First-principles data

| Formula | Space group | Functional | Result |
|---|---|---|---|
| Bi3TiNbO9 | I4mm | r2SCAN shifted to the HSE06 gap | RI (long-wavelength limit) 2.43; optical permittivity ε<sub>opt</sub> 5.92; n at 589 nm 2.53; long-wavelength birefringence 0.091; birefringence at 589 nm 0.107; ν<sub>d</sub> 21 |
| NaAtO3 | Pnma | r2SCAN shifted to the HSE06 gap + SOC | RI (long-wavelength limit) 2.10; optical permittivity ε<sub>opt</sub> 4.42; n at 589 nm 2.18; long-wavelength birefringence 0.227; birefringence at 589 nm 0.262; ν<sub>d</sub> 20 |
| NaBeZnAs<sub>2</sub> | C2/m | r2SCAN shifted to the HSE06 gap | RI (long-wavelength limit) 3.25; optical permittivity ε<sub>opt</sub> 10.6; n at 589 nm 3.86; long-wavelength birefringence 0.291; birefringence at 589 nm 1.159; threshold energy for direct absorption of 1 per micrometer 1.24 eV |
| Rb<sub>2</sub>Ni(CO<sub>3</sub>)<sub>2</sub> | R-3m | r2SCAN+U shifted to the HSE06 gap | RI (long-wavelength limit) 1.66; optical permittivity ε<sub>opt</sub> 2.75; n at 589 nm 1.68; long-wavelength birefringence 0.169; birefringence at 589 nm 0.181; ν<sub>d</sub> 57 |